Formula & Space group & Theory & Compression modulus [GPa] \\
\hline
VFeBi & F-43m & DFT (PBEsol) & 156 \\
trigonal HfSiC₂ & P3m1 & DFT (PBE) & 167 \\
monoclinic AsSbS₃ & C2/m & rVV10 & 25 \\
monoclinic Cu-Al compound Cu₄Al₃ & C2/m & PET-OMAD-S (machine-learned potential) & 119 \\
trigonal barium strontium titanium oxide BaSr₂Ti₃O₉ & P3̄m1 & DFT (PBE) & 167 \\
rhombohedral tantalum niobium nitride TaNb₅N₆ & R32 & MACE-MPA-0 (machine-learned potential) & 406 \\
Ti2IrNiGe2 & Pmn21 & DFT (PBE) & 171 \\
monoclinic ordered In₀.₂₅Ga₀.₅Al₀.₂₅As & Cm & PET-OMAD-S (machine-learned potential) & 61 \\
orthorhombic ordered Cd₀.₅Zn₀.₅Se₀.₂₅S₀.₇₅ & Fmm2 & Stillinger-Weber (force field) & 69 \\
tetragonal Eu-Lu-Hg-Cd compound Eu₃LuHg₂Cd₂ & P4̄m2 & MACE-MPA-0 (machine-learned potential) & 38 \\
Zn5S3SeTe & Imm2 & DFT (PBE) & 61 \\
orthorhombic ordered In₀.₇₅Al₀.₂₅As₀.₆₂₅P₀.₁₂₅Sb₀.₂₅ & Imm2 & PET-MAD-S 1.6 (machine-learned potential) & 55 \\
monoclinic Sn₂Pb₃Se₃S₂ & Cm & PET-OMat-S (machine-learned potential) & 36 \\
Nb2Mo3 & C2/m & PET-MAD-S 1.6 (machine-learned potential) & 155 \\
monoclinic iron molybdenum silicide FeMoSi₂ & P2₁ & PET-OMat-S (machine-learned potential) & 191 \\
monoclinic In₃P₂As & Cm & DFT (PBEsol) & 63 \\
ZnSiCS & R3m & DFT (PBEsol) & 137 \\
tetragonal Pd₁₆SbPI₂ & I4̄ & MACE-MPA-0 (machine-learned potential) & 110 \\
monoclinic ZnTiO₃ (zinc metatitanate) & C2/m & rigid-ion Morse (force field) & 150 \\
In6PAs3Sb2 & P3m1 & DFT (PBE) & 56 \\
Cd2SO & P4/mmm & MACE-MPA-0 (machine-learned potential) & 105 \\
tetragonal ordered Ta₀.₅Nb₀.₅C & P4/mmm & r2SCAN meta-GGA & 325 \\
Ga2AlInO6 & R3 & SevenNet-l3i5 (machine-learned potential) & 188 \\
CdZrO3 & R32 & MACE-MPA-0 (machine-learned potential) & 129 \\
hexagonal Ca₃SSe₂ & P6̄m2 & DFT (PBE) & 50 \\
monoclinic Pb₂Si₄C₅Ge & Cm & PET-OMAD-S (machine-learned potential) & 61 \\
trigonal ordered In₀.₅Ga₀.₅S & P3m1 & MACE-MPA-0+D3(BJ) (machine-learned potential) & 30 \\
Mg3In2SiO8 & Cm & SevenNet-0 (machine-learned potential) & 136 \\
trigonal TiHf₂S₃Se₃ & P3m1 & MACE-MPA-0+D3(BJ) (machine-learned potential) & 35 \\
wurtzite Si₀.₅Ge₀.₅ & P6₃mc & GFN1-xTB (tight binding) & 76 \\
TiZrNTe2 & R3m & PBE+D3(BJ) & 63 \\
monoclinic ordered Cd₀.₂₅Mg₀.₅Zn₀.₂₅O & Pm & MACE-MPA-0 (machine-learned potential) & 101 \\